{"formula": "SrReF6", "sg": "R-3, #148", "xc": "r2SCAN+rVV10", "magnetization M [μ_B/atom]": 0.38}
{"formula": "ZrHf2S3Se3", "sg": "P3m1", "xc": "r2SCAN+D3(BJ)", "CBM effective mass [m0]": 0.62}
{"formula": "Si4CGe3", "sg": "Amm2, #38", "case": "at 3 gigapascals", "xc": "DFT-LDA", "average DOS within approximately ±0.2 eV of the Fermi level [states/eV per atom]": 0.074}
{"formula": "NaAg4Br5", "sg": "I4/mmm, #139", "case": "+1.6% equibiaxial strain in (001), other strain components zero", "xc": "vdW-DF-C09", "strain-induced change in total energy [meV atom⁻¹]": 4.035, "half-trace of the in-plane stress tensor (compression negative) [GPa]": 1.642}
{"formula": "GeTe", "sg": "Cmc21, #36", "case": "using the SiTe cell parameters", "xc": "r2SCAN+rVV10", "average DOS within approximately ±0.2 eV of the Fermi level [states/eV per atom]": 0.174, "avg. Fermi velocity vF [10⁵ m/s]": 3.312}
{"formula": "WC-type NbN", "xc": "r²SCAN", "lowest ω_opt(Γ) (< 0 if imaginary) [1/cm]": 520.5}
{"formula": "pyrite-type GeN2", "sg": "Pa-3, #205", "xc": "GLLB-SC", "calculated band gap [eV]": 3.65}
{"formula": "V5Ge", "sg": "Cmmm", "xc": "MACE-MPA-0 (machine-learned potential)", "remark": "without LO-TO splitting", "highest-frequency Γ mode without LO–TO splitting [1/cm]": 235}
{"formula": "Na4RaP2", "sg": "R-3m", "case": "-3% uniaxial strain along [1-100], other dimensions held", "xc": "GGA-PBEsol", "strain-induced change in total energy [meV atom⁻¹]": 5.185, "longitudinal stress in uniaxial tension (+) or compression (−) [GPa]": -2.203}
{"formula": "LiCuGa2SeS3", "sg": "P1", "xc": "GGA-PBEsol", "longitudinal sound speed in the polycrystalline material [km/s]": 4.931, "transverse sound velocity vt of the polycrystalline aggregate [km/s]": 2.606, "elastic Debye temperature θD [K]": 321.7}
{"formula": "Cs2ThPbSeS3", "sg": "Pm, #6", "xc": "r2SCANh+SOC", "calculated band gap [eV]": 2.53}
{"formula": "KSbF6", "sg": "Fm-3m", "xc": "HLE16", "mean clamped-ion dielectric constant": 1.512, "n_avg (long-wavelength limit, mean over directions)": 1.230, "signed birefringence (nε − nω)": 0.000}
{"formula": "Pd5AgSe", "sg": "P4/mmm, #123", "xc": "r²SCAN", "remark": "doubtful", "average DOS within approximately ±0.2 eV of the Fermi level [states/eV per atom]": 0.472}
{"formula": "BaTiMnAs2O", "sg": "Pmmm, #47", "xc": "r²SCAN", "magnetization M [μ_B/atom]": 0.59}
{"formula": "TaTi5C3N3", "sg": "P4mm, #99", "xc": "r²SCAN", "calculated band gap [eV]": 0.00}
{"formula": "MgZn2In2Se6", "sg": "P1", "xc": "HSE", "lowest ω_opt(Γ) (< 0 if imaginary) [1/cm]": 47.21}